When ordered Ta0.75Nb0.25 (No. 225) is calculated with DFT-PBE (remark: doubtful: it includes the strain energy of another functional's geometry), the ΔE_mix vs. Im-3m Nb and Im-3m Ta is 4.366 meV atom⁻¹.